Simulation summary

Task: estimate the MACE-MPA-0+D3(BJ) (machine-learned potential) result for InGa₂Al₃As₆ (space group P3m1, trigonal) (under uniaxial strain of +0.8% in the [112̄0] direction).
Answer: cell volume per atom 23.8 A^3/atom

Task: estimate the r2SCAN result for Na₂ZnSnSe₄ (space group I4̄2m, tetragonal) (pressurized to 1 GPa) (remark: doubtful: two programs disagree under PBEsol).
Answer: electron effective mass 0.46 m0

Task: estimate the mBJ result for Ca2LaInS4 (space group P2/m) (+2.4% biaxial strain in the (001) plane).
Answer: calculated bandgap energy 0.44 eV

Task: estimate the M08-HX result for ScInTe₃ (space group Cmc2₁, orthorhombic).
Answer: calculated minimum vertical band gap 3.638 eV

Task: estimate the evGW0@PBEsol result for ZnSi₂O₅ (space group C2/c, monoclinic).
Answer: calculated minimum vertical band gap 6.668 eV

Q: What does HSE06 give for Co₂Ir₄GaAl (space group P4/mmm, tetragonal)?
A: The total magnetic moment per atom is 0.58 μB per atom.

Q: What does HSE06 give for a sheet of UNI?
A: The total magnetic moment per atom is 0.67 μB per atom.

Task: estimate the HISS result for carbon disulfide (space group P4₂/mnm, tetragonal) (pressurized to 2 GPa).
Answer: electron effective mass 0.77 m0